Computed values

Q: What does HSE06 on r2SCAN geometries give for an O atom (bonded to 1 Ga and 2 Zn; 2.50 Å from the defect) at an O vacancy holding two H (charge 0; as two H on metals; the missing O was bonded to 2 Ga and 2 Zn; nearest metals Ga at 2.2 Å, Ga at 2.4 Å, Zn at 2.5 Å, Zn at 2.6 Å and Ga at 3.6 Å) in amorphous Ga-Zn oxide (Ga:Zn = 2:1) (remark: such values missed their lab check; a learned potential made the glass)?
A: The quadrupole coupling C_Q of ¹⁷O is 5.46 MHz.